BaMg2As2 [I4/mmm] / PBEsol on HSE06 bands + spin-orbit coupling / orientation-averaged electron mobility at 300 K 116.0 cm2/V·s / electron mobility perpendicular to the c axis at 300 K 119.3 cm2/V·s / mobility of electrons parallel to the c axis at T = 300 K 109.5 cm2/V·s / isotropically averaged hole mobility (T = 300 K) 31.13 cm2/V·s / μ_h (⊥ c, 300 K) 20.67 cm2/V·s / μ_h (∥ c, 300 K) 52.05 cm2/V·s
AgCu2Al [I4/mmm] / DFT-PBEsol / formation energy from the elements -0.11 eV/atom